DFT results

HSE06 hybrid DFT run on sapphire (Al2O3), Ga-C pair (Ga_Al–C_Al), charge +2, spin 1/2, about C1 symmetry, nucleus: O with 3 Al at 1.77 to 1.87 Å, 2.74 Å from the atom with the most spin finished: site-projected net spin of p character (PAW sphere) = 0.017 electrons